Compound, Case, Functional, Remark, Result
Si3Ge (P-4m2) with S on 6.25% of the Ge sites (7.5×10²⁰ cm⁻³), "ordered alloy, periodic array of neutral dopants, at the undoped r2SCAN lattice, no spin-orbit coupling", r2SCAN, not checked against measurements; its carriers are neither clearly free nor bound, energy of the conduction valley at 0.33 of the way from Γ to Z relative to the band edge in the undoped host 0.189 eV
Si3Ge (P-4m2) with Al on 0.521% of the Si sites (1.9×10²⁰ cm⁻³), "ordered alloy, periodic array of neutral dopants, site beside 2 Si and 2 Ge, at the undoped r2SCAN lattice, site symmetry mm2, no spin-orbit coupling", TASK on r²SCAN geometries, "not checked against measurements; another form is close in energy, and other methods may prefer it", energy of the conduction valley at 0.33 of the way from Γ to Z relative to the band edge in the undoped host 0.254 eV; doping-induced change in the separation from the CB minimum of the conduction valley at 0.33 along Γ→Z 0.002 eV
Si3Ge (P-4m2) with a substitutional B concentration of 3.8×10²⁰/cm³ (1.04% of Si lattice sites), "ordered alloy, periodic charge-neutral dopants, site bordering 4 Si, lattice of the undoped alloy from r2SCAN, site point group -42m, no spin-orbit coupling", LAK on r²SCAN geometries, "not checked against measurements; another form is close in energy, and other methods may prefer it", energy of the conduction valley at 0.33 of the way from Γ to Z relative to the band edge in the undoped host 0.156 eV; doping-induced change in the separation from the CB minimum of the conduction valley at 0.33 along Γ→Z 0.017 eV
Si3Ge (P-4m2) with a substitutional Cd concentration of 7.5×10²⁰/cm³ (2.08% of Si lattice sites), "ordered alloy, periodic neutral dopants, site beside 2 Si and 2 Ge, undoped r2SCAN lattice, site symmetry mm2, no SOC", TASK on r²SCAN geometries, "not checked against measurements; another form is close in energy, and other methods may prefer it; its carriers are neither clearly free nor bound", energy of the conduction valley at 0.33 of the way from Γ to Z relative to the band edge in the undoped host 0.254 eV; doping-induced change in the separation from the CB minimum of the conduction valley at 0.33 along Γ→Z 0.012 eV